| crystal | system | method | remark | direct multiphonon capture cross-section at 300 K (hole capture at charge 0) [cm²] |
|---|---|---|---|---|
| diamond cubic silicon | Sb_Si–V_Si, N↑ − N↓ equivalent to 0 μB at q = +1 and 1 μB at q = 0 | DD-r²SCAN + one-dimensional multiphonon theory with HSE06 coupling | the spin is unsure; such values missed their lab check badly, and real capture can be far faster | 2.3e-14 |